Computed values

Compound, Case, Theory, Remark, "q_N (IAO, ground state) [e]"
Si₃N₄/GaN stack with interfaces on the polar GaN faces, N atom (bonded to 2 Si at 1.73 to 1.76 Å and 1 Ga at 1.98 Å; 0.0 Å from the defect's centre; 1.3 Å into the amorphous Si3N4 from the interface at the Ga face (0001) of GaN) at an N dangling bond (backed by two Si and one Ga) (charge +1; 1.3 Å into the amorphous Si3N4 from the interface at the Ga face (0001) of GaN) in a stack, HSE06, one small model of the interface; includes a wider rearrangement of the stack, -0.99
amorphous InGaZnO₄ capped with amorphous Al₂O₃, added N atom (bonded to 2 O at 1.23 Å and 1 In at 2.29 Å; 1.8 Å into the amorphous Al2O3 from the interface) at an O vacancy with added N (charge +5; 1.8 Å into the amorphous Al2O3 from the interface) in a stack, HSE06, one small model of the interface; includes a wider rearrangement of the stack; an unsure alignment; atoms move off their sites, 0.37
Si₄O₅N₂ on (001)-oriented Si, "N atom (bonded to 3 Si at 1.74 to 1.82 Å; 3.5 Å from the defect's centre; 1.9 Å into the amorphous Si4O5N2 from the interface) at a Si dangling bond (backed by three Si, a centre of the Pb family) with P in place of the Si (charge 0; 0.9 Å into the Si from the interface) in a stack", HSE06, one small model of the interface, -1.11